Computed values

| Crystal | Symmetry | Functional | Electrons per atom (filled shells, B 2p) | Band centre from the Fermi level (filled shells, B 2p) [eV] |
|---|---|---|---|---|
| Os₂ThB₂ | Fddd | r2SCAN meta-GGA | 2.4 | -4.07 |